Computed values

crystal & space group & case & theory & remark & electron effective mass [electron masses] \\
\hline
YNbIr2Sb2 & Pmn21, #31 & - & rVV10 & - & 0.70 \\
Sr2MoW3S12 & C2, #5 & - & r2SCAN meta-GGA & - & 0.58 \\
BaMgBi2O5 & Immm, #71 & - & optPBE-vdW & - & 0.34 \\
NaCuC2 & P4/mmm, #123 & - & r2SCAN meta-GGA & - & 0.34 \\
SrGeN2 & I-42d, #122 & - & TASK & - & 0.37 \\
Cd2Zn4STe4Se & Cm & - & GGA-PBEsol & - & 0.08 \\
ZrSnSe4 & Cmc21, #36 & 2D slab, 3L & rVV10 & - & 0.45 \\
BiSbSeTe2 & Cm & - & rev-vdW-DF2 & doubtful: the gap is so narrow that the bands may be inverted & 0.13 \\
PdTl2Cl6 & Fm-3m & - & r2SCAN meta-GGA & - & 0.65 \\
BiSbS4 & Cm, #8 & - & rev-vdW-DF2 & - & 0.40 \\
BaCaCdAsBi & Cmc21, #36 & - & GGA-PBEsol & doubtful: the gap is so narrow that the bands may be inverted & 0.29 \\
PbZnTe2 & P3m1 & sheet, 2 layers & HSE06+D3 & - & 0.12 \\
Sn2Zr3Se8 & C2/m, #12 & - & HISS & - & 0.43 \\
Cd2GaNO2 & Cmc21 & - & r2SCAN meta-GGA & - & 0.11 \\
BaBiS2F & P4/nmm, #129 & - & HSE06 hybrid DFT & - & 0.19 \\
Sr2BiSbO4BrCl & Pm, #6 & - & r2SCAN meta-GGA & - & 0.91 \\
CsRbBr2F2 & I4mm, #107 & - & r²SCAN+D3(BJ) & - & 1.38 \\
BiSbIn6S12 & Pm, #6 & - & r2SCAN meta-GGA & - & 0.48 \\
SrB2C2 & I4/mcm & - & r²SCAN+rVV10 & - & 0.83 \\
Ga3Al2P2Sb3 & Cm & - & r2SCAN meta-GGA & - & 0.26 \\
Y2VAsO8 & I-4m2 & - & WC & - & 2.15 \\
CaSnN2 & R-3m, #166 & - & r2SCAN meta-GGA & - & 0.20 \\
AlSiTe & R-3m, #166 & 2D slab, 1 layer thick & HSE06 hybrid DFT & - & 0.37 \\
CuSe2Cl & P21/c & sheet, 3 layers & r²SCAN+D3(BJ) & - & 1.01 \\